α-cristobalite SiO2(101) with 4.9 single silanols per nm², band of the antisymmetric N-C stretch of CH3 bonded to N (the higher in wavenumber of 2 such; one mode per cell) at the reacting site after the step O-H* + SiMe2(NMe2)2 → O-SiMe(NMe2)2* + CH4, 1.6 nm² cell by r2SCAN+rVV10 (remark: such values missed their lab check in r2SCAN+rVV10; the product may have lower forms) => harmonic vibrational wavenumber ν̃ 1206 cm^-1, harmonic frequency ω of the deuterated analog (D for H) 1200 cm^-1